Task: estimate the DFT code (r2SCAN) result for GaAs, doped with 10^20 cm⁻³ Zn, grown at 900 °C with anion share 0.6.
Answer: log10 of the free hole concentration p in cm⁻³ 20.00, solid solubility as log10(atoms/cm³) 20.71 and chemical potential excess over saturation -0.431 eV

Q: What does VASP (PBEsol with hybrid band edges) give for CuI (dopant: Li, doping density: 10^16/cm³, growth: 350 °C at anion share 0.69)?
A: The log10 of the free hole concentration p in cm⁻³ is 19.05, the EA − EV is 0.150 eV, the log₁₀ of the charge carried by compensating defects in e per cm³ is 18.18, the solid solubility as log10(atoms/cm³) is 21.44 and the chemical potential excess over saturation is -0.672 eV.